rev-vdW-DF2 run on rhombohedral ordered Sn2.5Si0.5C2 in R3m, at 4 GPa (remark: doubtful: the k-mesh, or the interpolation on it, may be too coarse) finished: average DOS within approximately ±0.2 eV of the Fermi level = 0.381 states/eV per atom
PET-MAD-S 1.6 (machine-learned potential) run on W4N3 in Cmmm finished: mean atomic volume = 11.0 Å3/atom
DFT-r2SCAN run on tetragonal Co2UP2 in P4/nmm finished: elastic stiffness constant C13 = 127.9 GPa, elastic stiffness constant C33 = 343.3 GPa, elastic stiffness constant C44 = 111.5 GPa, highest spin magnetic moment among all atomic sites = 1.615 Bohr magnetons, Poisson's ratio (Hill) = 0.287, isotropic aggregate VP = 5.584 km s⁻¹
optB88-vdW run on SiCl3 in R-3 finished: calculated band gap Eg = 4.84 eV
revTPSS run on V3GaC2 in P63/mmc (remark: doubtful: it includes the strain energy of another functional's geometry) finished: enthalpy of formation = -0.63 eV per atom
SOGGA run on triclinic C4H5N3O2 in P1 finished: harmonic mean of the directional hole effective masses = 1.763 m₀
DFT-HSE06 run on cubic InCuAuZr in F-43m finished: calculated band gap Eg = 0.00 eV
BEEF-vdW run on monoclinic ordered In0.5Al1.5S0.5Te2.5 in Cm finished: harmonic mean of the directional hole effective masses = 0.403 m₀
SCAN+rVV10 run on tetragonal MnRbS2 in I-4m2, on the lattice of RbMnSe2 finished: average DOS within approximately ±0.2 eV of the Fermi level = 0.568 states/eV per atom, avg. Fermi velocity vF = 2.683 10⁵ m/s, spin polarisation near the Fermi level = 100 %, highest spin magnetic moment among all atomic sites = 3.993 Bohr magnetons
r2SCANh run on HfGeO4 in Cmmm, -3.6% biaxial strain in the (100) plane finished: reflectance R at λ = 589 nm = 11.10 %, real part of the complex refractive index at 589 nm = 1.999, extinction coefficient k at 589 nm = 0.000, real part of the complex refractive index at 193 nm = 2.397, extinction coefficient k at 193 nm = 0.142
r2SCAN-L run on HfFeRhIn in F-43m finished: average DOS within approximately ±0.2 eV of the Fermi level = 0.243 states/eV per atom, avg. Fermi velocity vF = 2.437 10⁵ m/s
DFT-r2SCAN run on tetragonal Al2Cr5Ti in P-4m2, on the lattice of TiCr5Ga2 finished: average nearest-neighbor distance at the 12-coordinate Al site = 2.588 Å